DFT results

At the PBEsol level, the (11-20) surface of Ba2AuP (R3m) (6.8 Å film) shows a surface formation energy of 0.59 J/m2. According to HSE06, tetragonal Zr2Pd2InBi (No. 122) has a directionally averaged hole effective mass (harmonic mean) of 0.515 m0.